[GGA-PBE] Cs2CdSnBr5Cl (space group Amm2) (remark: doubtful: it includes the strain energy of another functional's geometry): ΔEf = -1.35 eV/atom
[GGA-PBE] Ti6GaSn (space group P-6m2): ΔEf = -0.30 eV/atom
[GGA-PBE] NdV16Ga12 (space group R3m): ΔEf = -0.04 eV/atom
[rev-vdW-DF2] GaB5N3P3 (space group P3m1): ΔEf = 0.15 eV/atom